First-principles data

Task: estimate the mTASK result for the (010) surface plane of Cd₃Se₂Te (Fdd2, no. 43) (19.8 Å film).
Answer: electron affinity 3.46 eV

Q: What does HSE06+D3 give for a nanosheet of Br₂FY (Immm, no. 71) (4 layers)?
A: The electron affinity is 3.36 eV.

Q: What does hybrid DFT (HSE06) give for the (010) surface plane of Cd₂SeTe (Cm, no. 8) (11.1 Å film)?
A: The electron affinity is 3.88 eV.

Task: estimate the WC result for the (100) surface plane of AsIn₅Sb₄ (I4̄, no. 82) (15.2 Å film).
Answer: electron affinity 3.59 eV

Task: estimate the hybrid DFT (HSE06) result for the (100) surface plane of AlAsGaN (Pmn2₁, no. 31) (3.5 Å film).
Answer: electron affinity 3.23 eV

Task: estimate the hybrid DFT (HSE06) result for the (001) surface of MoInO4 (P21/c) (3.6 Å film).
Answer: electron affinity 3.95 eV

Task: estimate the HSE12 result for the (110) surface plane of AuSbTe (C2/c, no. 15) (8.4 Å film).
Answer: electron affinity 4.09 eV

Q: What does DFT (PBEsol) give for the (100) surface plane of CdHgS₂ (Pna2₁, no. 33) (14.3 Å film)?
A: The electron affinity is 4.92 eV.

Task: estimate the DFT (r2SCAN) result for the (110) surface plane of CrCs₄Te₄ (I4̄2m, no. 121) (15.9 Å film).
Answer: electron affinity 3.07 eV

Task: estimate the TASK result for the (001) surface plane of AgSe₂Y (P4̄2₁m, no. 113) (8.6 Å film).
Answer: electron affinity 2.68 eV

Q: What does DFT (r2SCAN) give for the (110) surface of AuBiO2 (P21/m) (9.2 Å film)?
A: The electron affinity is 4.19 eV.

Task: estimate the DFT (PBEsol) result for the (11-20) surface of Rb2LiIrH6 (P-3m1) (5.9 Å film).
Answer: electron affinity 1.43 eV